According to r2SCAN+rVV10, the reaction Y-O + NH3 → Y-NH2 + H-O of one molecule with one Y-O bond in amorphous phase of Y2O3 (at one 2.12 Å bond picked for a low transition state, with the attacked Y bonded to 5 O, and the leaving O to 4 Y at angles of 96°, 98° and 160° to the bond, in the product) (remark: a learned potential made the glass; other bonds change too; the attacked bond doesn't fully break) has a distance of the departing oxygen atom from the attacked yttrium atom of 2.40 Å, an Y–N_mol distance at the attacked Y of 2.69 Å, a distance between the N of the molecule and the transferred H of 1.87 Å and a distance between the leaving-group oxygen and the transferring hydrogen of 0.99 Å.